Computed values

* adsorbate-free Si(001)-(2×1), reaction Ge2H6(g) → Ge2H5* + H* (dissociative adsorption) at the two atoms of one dimer (bare Ge and bare Ge), lateral cell area of 2.36 nm²: r²SCAN+rVV10 Ge-Ge distance at the transition state (a bond that the reaction forms) 3.00 Å, H-Ge distance at the transition state (a bond that the reaction forms) 1.69 Å, Ge-H distance at the transition state (a bond that the reaction breaks) 1.81 Å, lower bound on the transition state's imaginary frequency 243 cm-1
* Cl-covered Ge(111), reaction GeH2(g) + Cl* → GeH2Cl* (insertion in a surface bond) at a surface Ge atom, 1.25 nm² cell: r²SCAN+rVV10 (remark: other bonds change too; the saddle may be that of another motion) Ge-Ge distance at the transition state (a bond that the reaction forms) 3.23 Å, Ge-Cl distance at the transition state (a bond that the reaction forms) 2.62 Å, Ge-Cl distance at the transition state (a bond that the reaction breaks) 2.23 Å, lower bound on the transition state's imaginary frequency 58 cm-1